DFT results

formula; space group; case; method; remark; result; measured
Al₄N₃P; Pm; neutral vacant Al site (site 4 of 4), +1.5% biaxial epitaxial strain on (001) (ordered-phase indexing), 32-atom simulation cell, elemental phases as reference; DFT-PBE; -; formation energy 6.16 eV; -
Ti₂CrN₃; P-3m1; (10-10)-oriented surface, 5.1-Å-thick slab; DFT-PBEsol; -; work function φ 3.67 eV; -
CuCr₂Se₄; I4₁/amd; Ti at the Cr position, substitution level 1/8; DFT (LDA); -; substitution energy -2.04 eV; -
BiSb3Se2Te4; -; neutral Sb-on-Se antisite (next to 1 Bi and 5 Sb) in a sheet, 20-atom cell; DFT-PBEsol; -; "thickness d from the bottommost to the topmost atom 7.277 Å; average nearest-neighbor outward relaxation at the defect site 0.041 Å; maximum host-atom displacement 0.126 Å"; -
W₂MoS₆; Cm; -; DFT-PBE; -; calculated energy band gap 0.86 eV; -
α′-Ag₃In; -; (111)-oriented surface, 9.8-Å-thick slab; PW91; doubtful: it includes the strain energy of another functional's geometry; surface energy per unit area 0.57 J/m²; -
NbMoS₄; P-6m2; (0001) biaxial strain, ε∥ = +3%; revPBE; doubtful; density of states N(E) averaged over approximately EF ± 0.4 eV 0.381 states/eV per atom; -
rock salt ZnO; -; (001)-oriented surface, 6.4-Å-thick slab; DFT-PBE; -; VBM depth below vacuum 5.05 eV; ZnO (P63mc): ionisation energy 7.47 eV
L12 NdPt₃; -; -; DFT-PBEsol; -; calculated energy band gap 0.00 eV; -
Li₂Si; R-3m; (11-20)-oriented surface, 8.6-Å-thick slab; DFT-PBEsol; -; density of states N(E) averaged over approximately EF ± 0.2 eV 0.207 states/eV per atom; -
MoVS₄; P-6m2; neutral vacant S site (next to 3 V), 24-atom host supercell, chemical potentials taken from the elemental phases; MACE-MPA-0 (machine-learned potential); doubtful: it includes the strain energy of another functional's geometry; formation energy 1.31 eV; -
GeSi₇; R3m; Ga at the Ge position, biaxial ε∥ = +1% in (0001) ({111} in cubic indices), 1/4 substitution; DFT (LDA); -; substitution energy 0.64 eV; -